Computed values

MACE-MPA-0 (machine-learned potential) predicts that Pb3GeSn2 (Imm2) (+1.5% (010) biaxial strain) has an energy relative to the unstrained structure of 1.864 meV atom⁻¹ and a mean biaxial stress (tension positive) of 0.540 GPa. RPBE predicts that Zr2LaNaO6 (I-42m) (remark: doubtful) has a CBM effective mass of 1.24 m_0. PBE+U gives CsK2Ni3F9 (R-3m) a lattice parameter a of 5.996 angstrom and a c lattice constant of 22.37 angstrom. vdW-DF-cx gives NiSBr (Pmmn) a density of states within about 0.2 eV of the Fermi energy of 0.584 states/eV per atom. vdW-DF-C09 gives Pt3Zr2Se10 (P-3m1) (remark: doubtful: it includes the strain energy of another functional's geometry) a formation enthalpy of -0.74 eV/atom. PBEsol predicts that TaW4C5 (P-6m2) (+4.5% biaxial strain in the (0001) plane) has a density of states within about 0.2 eV of the Fermi energy of 0.290 states/eV per atom, an energy relative to the unstrained structure of 101.9 meV atom⁻¹ and a mean biaxial stress (tension positive) of 31.80 GPa. MACE-MPA-0 (machine-learned potential) predicts that AlAuNi2Sb2 (R3m) (-3.6% (0001) biaxial strain) has a volume per atom of 17.8 Å³ per atom. LDA predicts that Ge3Si3N8 (Imm2) (+3% biaxial strain in the (001) plane) has a lattice parameter a of 5.761 angstrom, a cell parameter along the b axis of 5.787 angstrom, a c lattice constant of 7.752 angstrom, a density of 5.322 g/cm³, an average nearest-neighbor distance ⟨dNN⟩ of 1.854 angstrom and a minimum first-shell distance around Ge of 1.863 angstrom.